{"compound": "Ge2Si", "space_group": "No. 139", "method": "r²SCAN", "crystal density [g/cc]": 4.982, "mean distance to the closest neighbouring atom [Å]": 2.660, "length of lattice vector a [Å]": 4.444, "unit cell dimension c [Å]": 5.850, "mean Ge-site bond distance (CN = 10) [Å]": 2.906}
{"compound": "Ta2ReS2Se4", "space_group": "P3m1", "method": "r2SCAN+D3(BJ)", "crystal density [g/cc]": 8.012, "mean distance to the closest neighbouring atom [Å]": 2.522, "length of lattice vector a [Å]": 3.387, "unit cell dimension c [Å]": 19.37, "mean Re-site bond distance (CN = 6) [Å]": 2.413}
{"compound": "Pt3Pd3Rh2", "space_group": "No. 21", "method": "r²SCAN", "crystal density [g/cc]": 15.65, "mean distance to the closest neighbouring atom [Å]": 2.744, "length of lattice vector a [Å]": 5.513, "b-axis lattice constant [Å]": 7.728, "unit cell dimension c [Å]": 5.529, "mean Pd-site bond distance (CN = 12) [Å]": 2.751}
{"compound": "Ga2Zn2YNa", "space_group": "No. 164", "method": "r²SCAN", "crystal density [g/cc]": 5.191, "mean distance to the closest neighbouring atom [Å]": 2.755, "length of lattice vector a [Å]": 4.450, "unit cell dimension c [Å]": 7.127, "mean Na-site bond distance (CN = 14) [Å]": 3.296}
{"compound": "ReCu4Te3Se", "space_group": "No. 8", "method": "PBEsol", "crystal density [g/cc]": 7.802, "mean distance to the closest neighbouring atom [Å]": 2.434, "length of lattice vector a [Å]": 7.867, "b-axis lattice constant [Å]": 7.985, "unit cell dimension c [Å]": 7.213, "β (conventional cell) [degrees]": 122.0}
{"compound": "AlSc5ZrAs2", "space_group": "No. 38", "method": "r²SCAN", "crystal density [g/cc]": 4.360, "mean distance to the closest neighbouring atom [Å]": 2.820, "length of lattice vector a [Å]": 3.985, "b-axis lattice constant [Å]": 12.98, "unit cell dimension c [Å]": 7.258, "average first-shell bond length around the Sc site [Å]": 3.124}
{"compound": "Al2CuPt2CoMo2", "space_group": "No. 115", "method": "r²SCAN", "remark": "doubtful: a missing or small moment may come from starting with too little spin, or none", "crystal density [g/cc]": 11.06, "mean distance to the closest neighbouring atom [Å]": 2.616, "length of lattice vector a [Å]": 4.587, "unit cell dimension c [Å]": 5.412, "mean Mo-site bond distance (CN = 8) [Å]": 2.655}
{"compound": "VMgN2", "space_group": "No. 166", "system": "spins antiparallel between neighbouring (11-20) planes", "method": "PBEsol", "crystal density [g/cc]": 4.761, "mean distance to the closest neighbouring atom [Å]": 2.054}
{"compound": "Ni7Rh", "space_group": "No. 225", "method": "PBEsol", "crystal density [g/cc]": 9.797, "mean distance to the closest neighbouring atom [Å]": 2.488, "length of lattice vector a [Å]": 7.036, "mean Ni-site bond distance (CN = 12) [Å]": 2.488}
{"compound": "Co4YNaO8", "space_group": "No. 216", "system": "-1% (001) biaxial strain", "method": "r²SCAN", "crystal density [g/cc]": 5.418, "mean distance to the closest neighbouring atom [Å]": 1.949, "shortest Y nearest-neighbour distance [Å]": 2.098, "d_max from Y to its first coordination shell [Å]": 2.098, "strain along the (001) plane normal [%]": 1.592}
{"compound": "ScHTeSe", "space_group": "No. 36", "method": "HSE06+D3", "crystal density [g/cc]": 4.293, "mean distance to the closest neighbouring atom [Å]": 2.138, "length of lattice vector a [Å]": 4.024, "b-axis lattice constant [Å]": 16.73, "unit cell dimension c [Å]": 5.805, "mean Te-site bond distance (CN = 4) [Å]": 2.924}
{"compound": "AgSc2", "space_group": "No. 139", "method": "r²SCAN", "crystal density [g/cc]": 4.983, "mean distance to the closest neighbouring atom [Å]": 2.959, "length of lattice vector a [Å]": 3.316, "unit cell dimension c [Å]": 11.99, "mean Sc-site bond distance (CN = 12) [Å]": 3.206}
{"compound": "Sn2MoSe2Te4", "space_group": "P3m1", "method": "r2SCAN+rVV10", "crystal density [g/cc]": 6.881, "mean distance to the closest neighbouring atom [Å]": 3.071, "length of lattice vector a [Å]": 3.339, "unit cell dimension c [Å]": 25.04, "mean Sn-site bond distance (CN = 6) [Å]": 3.338}
{"compound": "MgGdAsO", "space_group": "No. 129", "method": "PBEsol", "crystal density [g/cc]": 6.181, "mean distance to the closest neighbouring atom [Å]": 2.462, "length of lattice vector a [Å]": 4.065, "unit cell dimension c [Å]": 8.862, "mean Mg-site bond distance (CN = 8) [Å]": 2.754}
{"compound": "SnAu2MgS4", "space_group": "No. 121", "method": "r²SCAN", "crystal density [g/cc]": 5.898, "mean distance to the closest neighbouring atom [Å]": 2.457, "length of lattice vector a [Å]": 5.712, "unit cell dimension c [Å]": 11.48, "mean Au-site bond distance (CN = 4) [Å]": 2.501}
{"compound": "Nb2SnCaO8", "space_group": "No. 119", "method": "HSE06", "crystal density [g/cc]": 4.819, "mean distance to the closest neighbouring atom [Å]": 1.892, "length of lattice vector a [Å]": 7.058, "unit cell dimension c [Å]": 6.537, "mean Sn-site bond distance (CN = 8) [Å]": 2.259}
{"compound": "Sr2Ga2O5", "space_group": "Immm", "method": "PBEsol", "crystal density [g/cc]": 3.550, "mean distance to the closest neighbouring atom [Å]": 1.925, "length of lattice vector a [Å]": 3.735, "b-axis lattice constant [Å]": 6.063, "unit cell dimension c [Å]": 16.30, "mean Ga-site bond distance (CN = 3) [Å]": 1.767}
{"compound": "Cu3KS2", "space_group": "No. 166", "observed": "Cu3KS2 (CsAg3S2 type, C2/m): density = 4.46 g/cm³ (X-ray density, X-ray diffraction)", "method": "r²SCAN", "crystal density [g/cc]": 4.498, "mean distance to the closest neighbouring atom [Å]": 2.530, "length of lattice vector a [Å]": 3.966, "unit cell dimension c [Å]": 23.89, "mean K-site bond distance (CN = 8) [Å]": 3.219}
{"compound": "MgSrBaS2I2", "space_group": "No. 65", "method": "HSE06", "crystal density [g/cc]": 4.370, "mean distance to the closest neighbouring atom [Å]": 2.869, "length of lattice vector a [Å]": 7.016, "b-axis lattice constant [Å]": 17.52, "unit cell dimension c [Å]": 7.013}
{"compound": "ordered Ga0.5Al0.5P", "space_group": "No. 8", "method": "r²SCAN", "crystal density [g/cc]": 3.232, "mean distance to the closest neighbouring atom [Å]": 2.361, "length of lattice vector a [Å]": 14.33, "b-axis lattice constant [Å]": 3.853, "unit cell dimension c [Å]": 9.205, "β (conventional cell) [degrees]": 105.8}
{"compound": "Cs2KYBr6", "space_group": "P4/mmm", "system": "P4/mmm order with 67% unlike pairs", "method": "HSE06", "crystal density [g/cc]": 3.470, "mean distance to the closest neighbouring atom [Å]": 3.093}
{"compound": "ordered Hf0.5Ti0.5Te2", "space_group": "No. 2", "method": "r2SCAN+D3(BJ)", "crystal density [g/cc]": 7.044, "mean distance to the closest neighbouring atom [Å]": 2.802, "length of lattice vector a [Å]": 9.463, "b-axis lattice constant [Å]": 9.467, "unit cell dimension c [Å]": 10.22}
{"compound": "Sn3Hg3Se4Te2", "space_group": "No. 12", "method": "r²SCAN", "crystal density [g/cc]": 7.835, "mean distance to the closest neighbouring atom [Å]": 2.912, "length of lattice vector a [Å]": 13.19, "b-axis lattice constant [Å]": 6.067, "unit cell dimension c [Å]": 8.462, "β (conventional cell) [degrees]": 106.8}
{"compound": "FeTe (iron(II) telluride)", "space_group": "No. 225", "observed": "FeTe (tetragonal, P4/nmm): density = 6.8 g/cm³ (298 K)", "method": "PBEsol", "remark": "not the ground state; doubtful", "crystal density [g/cc]": 7.824, "mean distance to the closest neighbouring atom [Å]": 2.690, "length of lattice vector a [Å]": 5.380, "mean Fe-site bond distance (CN = 6) [Å]": 2.690}
{"compound": "CoAg6", "space_group": "No. 148", "method": "r²SCAN", "crystal density [g/cc]": 10.07, "mean distance to the closest neighbouring atom [Å]": 2.807, "length of lattice vector a [Å]": 7.585, "unit cell dimension c [Å]": 7.014, "mean Co-site bond distance (CN = 12) [Å]": 2.850}
{"compound": "CoSeS", "space_group": "No. 31", "system": "spins antiparallel between neighbouring (110) planes", "method": "PBEsol", "crystal density [g/cc]": 6.252, "mean distance to the closest neighbouring atom [Å]": 2.271}
{"compound": "Cd5SnSe3TeS2", "space_group": "No. 8", "method": "PBEsol", "crystal density [g/cc]": 6.778, "mean distance to the closest neighbouring atom [Å]": 2.758, "length of lattice vector a [Å]": 13.23, "b-axis lattice constant [Å]": 4.025, "unit cell dimension c [Å]": 11.27, "β (conventional cell) [degrees]": 115.1}
{"compound": "Ga2Ir4Sr4SiGe", "space_group": "No. 107", "method": "r²SCAN", "crystal density [g/cc]": 8.094, "mean distance to the closest neighbouring atom [Å]": 2.690, "length of lattice vector a [Å]": 6.042, "unit cell dimension c [Å]": 15.28, "average first-shell bond length around the Sr site [Å]": 3.277}
{"compound": "CuRuMoNb", "space_group": "No. 216", "method": "PBEsol", "crystal density [g/cc]": 10.15, "mean distance to the closest neighbouring atom [Å]": 2.658, "length of lattice vector a [Å]": 6.138, "mean Cu-site bond distance (CN = 8) [Å]": 2.658}
{"compound": "NiAlO3", "space_group": "No. 161", "method": "r²SCAN", "crystal density [g/cc]": 5.083, "mean distance to the closest neighbouring atom [Å]": 1.877, "length of lattice vector a [Å]": 4.801, "unit cell dimension c [Å]": 13.12, "mean Al-site bond distance (CN = 6) [Å]": 1.908}
{"compound": "Ag2ZnSnOTe3", "space_group": "Cm", "method": "PBEsol", "crystal density [g/cc]": 6.388, "mean distance to the closest neighbouring atom [Å]": 2.327, "length of lattice vector a [Å]": 8.113, "b-axis lattice constant [Å]": 8.393, "unit cell dimension c [Å]": 7.299, "β (conventional cell) [degrees]": 123.3}
{"compound": "Co7Ag", "space_group": "P-6m2", "method": "r²SCAN", "crystal density [g/cc]": 9.389, "mean distance to the closest neighbouring atom [Å]": 2.472, "length of lattice vector a [Å]": 5.099, "unit cell dimension c [Å]": 4.088, "mean Ag-site bond distance (CN = 12) [Å]": 2.558}